DFT results

| Compound | Space group | System | Method | Remark | Result |
|---|---|---|---|---|---|
| Ba3Ag2Au3 | P-62m | - | anisotropic Eliashberg theory in r2SCAN | - | anisotropic Eliashberg Tc (r2SCAN) 0.0 K |
| paraelectric lead bismuth niobate | - | - | Meep, on r2SCAN with the gap of HSE06 | - | metalens zone efficiency at 532 nm 62.6 % |
| Ni2FeSbO6 | R3 | - | DFT (r2SCAN) | - | modulus of rigidity 88 GPa; Young's modulus E 231 GPa |
| MgBeSn2P4 | I-4 | - | B3LYP | - | net spin moment 0.00 Bohr magnetons per atom |
| (102) SbTe3 surface | P4/mmm | - | r2SCAN+rVV10 | - | surface energy per unit area 0.35 J/m^2 |
| orthorhombic copper germanate | - | - | Boltzmann equation in r2SCAN+U+rVV10 | without scattering by spins | lowest directional κL at 300 K (vdW-corrected r²SCAN+U) 3.66 W/(m K); ratio of maximum to minimum directional lattice thermal conductivity at 300 K from the Boltzmann transport equation with r2SCAN+U 5.73; average lattice thermal conductivity at 300 K from the Boltzmann transport equation with r2SCAN+U 9.89 W/(m K) |
| InGeS3 | P-31m | - | DFT (r2SCAN) | - | clamped-ion permittivity ε∞ computed with the r2SCAN functional 6.58 |
| MoGe2 | Pnma | - | r2SCAN, from the Fermi surface | - | mean plasma energy ħω_p 1.29 eV |
| Ti3Sn2O10 | Cmm2 | - | hybrid DFT (HSE06) | - | computed VBM–CBM gap 3.42 eV |
| PrRh5P2 | Immm | - | DFT (r2SCAN) | - | modulus of rigidity 70 GPa; Young's modulus E 188 GPa |
| Er7Au2Te2 | C2/m | - | r2SCAN+rVV10 | 4f moments left out; the magnetic order is undecided | net spin moment 0.09 Bohr magnetons per atom |
| CuAu-ordered GaAlAs2 | P-4m2 | carriers: both | a model fitted to full electron-phonon transport (PBEsol, on bands fitted to HSE06's, with spin-orbit coupling) | - | n-type PF_max (averaged over directions, model fitted to full electron-phonon matrix elements) 30 μW/(cm K²); optimised power factor S²σ for hole doping (directional mean, model calibrated on full matrix elements) 21 μW/(cm K²) |